Simulation summary

Q: What does r2SCAN meta-GGA give for LuCo3CuC (P6/mmm) (-0.8% uniaxial strain along [0001])?
A: The density of states within about 0.4 eV of the Fermi level is 0.824 states/eV per atom, the energy relative to the unstrained cell is 0.813 meV/atom and the uniaxial stress, positive in tension is -2.464 GPa.

Q: What does DFT-LDA give for BaCuZn2 (R-3m)?
A: The reflectance at 589 nm is 70.21 %, the refractive index at 589 nm is 1.065, the extinction coefficient at 589 nm is 3.168, the refractive index at 193 nm is 0.737 and the extinction coefficient at 193 nm is 1.329.

Q: What does r2SCAN meta-GGA give for V2Sn2S7Se (P3m1)?
A: The density of states within about 0.4 eV of the Fermi level is 0.357 states/eV per atom, the spin polarisation near the Fermi level is 86.18 % and the largest spin moment on one atom is 1.281 μB.

Task: estimate the r2SCAN meta-GGA result for Mg7MnO8 (P4/mmm) (ε_[110] = -0.5%, uniaxial).
Answer: lattice constant a 4.223 Å, lattice constant c 8.483 Å, density 3.875 g/cm³, mean distance to the nearest neighbour 2.096 Å, shortest distance from O to its first shell of neighbours 2.048 Å and longest distance from O to its first shell of neighbours 2.194 Å